| Compound | Symmetry | Method | Result |
|---|---|---|---|
| Pd3Ni2Co4 | C2/m, No. 12 | r²SCAN | average Co Bader charge 0.25 e; average Ni Bader charge 0.03 e; average Pd Bader charge -0.35 e |
| CdNaK2Cl5 | Cmc21, No. 36 | r²SCAN+rVV10 | average K Bader charge 0.86 e; average Na Bader charge 0.87 e; average Cd Bader charge 1.22 e; average Cl Bader charge -0.76 e |
| Hg2LiKI6 | R-3, No. 148 | r²SCAN+rVV10 | average K Bader charge 0.82 e; average Li Bader charge 0.91 e; average Hg Bader charge 0.46 e; average I Bader charge -0.44 e |
| Ir5Fe2Mn | Pbam, No. 55 | r²SCAN | average Mn Bader charge 0.89 e; average Fe Bader charge 0.81 e; average Ir Bader charge -0.50 e |
| MoVS4 | P-6m2, No. 187 | r²SCAN+rVV10 | average V Bader charge 1.51 e; average Mo Bader charge 1.31 e; average S Bader charge -0.71 e |
| Cu2Ni | Pnma, No. 62 | r²SCAN | average Ni Bader charge -0.06 e; average Cu Bader charge 0.03 e |
| Na3TeO3F3 | R3, No. 146 | r²SCAN | average Na Bader charge 0.90 e; average Te Bader charge 3.44 e; average O Bader charge -1.27 e; average F Bader charge -0.77 e |
| RhCoV6 | Pm-3, No. 200 | r²SCAN | average V Bader charge 0.60 e; average Co Bader charge -1.54 e; average Rh Bader charge -2.07 e |
| AgRb3Cs4F8 | C2/m, No. 12 | r²SCAN | average Cs Bader charge 0.89 e; average Rb Bader charge 0.88 e; average Ag Bader charge 0.74 e; average F Bader charge -0.87 e |
| SnZn3Au4La2 | P-4m2, No. 115 | r²SCAN | average La Bader charge 1.68 e; average Au Bader charge -1.09 e; average Zn Bader charge 0.26 e; average Sn Bader charge 0.25 e |
| SrMgPd2Si2 | P-3m1 | r²SCAN | average Sr Bader charge 1.42 e; average Mg Bader charge 1.62 e; average Pd Bader charge -1.23 e; average Si Bader charge -0.29 e |
| IrNiCrMo | Pmmm, No. 47 | r²SCAN | average Mo Bader charge 0.65 e; average Cr Bader charge 0.77 e; average Ni Bader charge -0.27 e; average Ir Bader charge -1.15 e |
| C6H6N2O8U | Pc, No. 7 | r²SCAN+rVV10 | average U Bader charge 3.09 e; average C Bader charge 0.99 e; average O Bader charge -1.16 e; average N Bader charge -1.30 e; average H Bader charge 0.48 e |
| Ti6Mn5Si | Pmmn | r²SCAN | average Ti Bader charge 1.15 e; average Mn Bader charge -1.07 e; average Si Bader charge -1.57 e |
| ThTc2 | P63/mmc | r²SCAN | average Th Bader charge 1.31 e; average Tc Bader charge -0.66 e |
| C12H10Cl3P | C2/c, No. 15 | r²SCAN+rVV10 | average C Bader charge -0.13 e; average H Bader charge 0.08 e; average P Bader charge 2.46 e; average Cl Bader charge -0.56 e |
| WCrPt14 | P4/mmm | r²SCAN | average W Bader charge 1.48 e; average Cr Bader charge 1.22 e; average Pt Bader charge -0.19 e |
| Sr2Rh4Sn3Sb | P-4m2 | r²SCAN | average Sr Bader charge 1.42 e; average Rh Bader charge -0.91 e; average Sn Bader charge 0.26 e; average Sb Bader charge 0.03 e |
| C14H30CuN8O2S2 | P-1, No. 2 | r²SCAN+rVV10 | average Cu Bader charge 0.99 e; average C Bader charge 0.49 e; average O Bader charge -1.20 e; average N Bader charge -1.18 e; average H Bader charge 0.13 e; average S Bader charge 0.08 e |
| Zn2AgLa | Cmcm, No. 63 | r²SCAN | average La Bader charge 1.40 e; average Ag Bader charge -0.78 e; average Zn Bader charge -0.31 e |
| Ni4MgNdH7 | F-43m, No. 216 | r²SCAN | average Nd Bader charge 1.68 e; average Mg Bader charge 1.68 e; average Ni Bader charge 0.06 e; average H Bader charge -0.52 e |
| CaPdZnGe2 | I-4m2 | r²SCAN | average Ca Bader charge 1.41 e; average Pd Bader charge -0.64 e; average Zn Bader charge 0.24 e; average Ge Bader charge -0.51 e |
| Ti2YCaO6 | Pc, No. 7 | r²SCAN+U | average Ca Bader charge 1.59 e; average Y Bader charge 2.23 e; average Ti Bader charge 2.21 e; average O Bader charge -1.37 e |
| Ni3Te4 | Fd-3m | r²SCAN | average Ni Bader charge 0.08 e; average Te Bader charge -0.06 e |